Simulation summary

When the H–O complex (H_i–O_i) in c-diindium trioxide (charge 0, spin 1/2, about C1 symmetry, nucleus: In with 6 O at 2.13 to 2.21 Å, 2.13 Å from the atom with the most spin) is calculated with PBEsol on HSE06 geometries (remark: this charge is never the stable one), the ¹¹⁵In nuclear quadrupole coupling constant is 215 MHz and the N↑ − N↓ in the atom's Voronoi cell is -0.005 electrons.